| crystal | space group | theory | atomic volume [Å3/atom] |
|---|---|---|---|
| Al7KSi2F30 | R-3m | r2SCAN meta-GGA | 15 |
| TlAl3Mo3O11 | P63mc | r2SCAN meta-GGA | 11 |